Computed values

Q: What does r2SCAN on r2SCAN+rVV10 geometries give for a Pbcn TiO2 (001) slab model (α-PbO2 prototype, 7 cation layers, no substrate) (indices defined for lattice constants 4.5, 5.5, 4.9 Å, nothing adsorbed) (remark: not checked against measurements; these methods wrongly put other TiO2 phases below rutile)?
A: The energy relative to the bulk rutile (P42/mnm) phase is 274.7 meV per cation and the energy of the crystal that it was cut from relative to the bulk rutile (P42/mnm) phase is -19.5 meV per cation.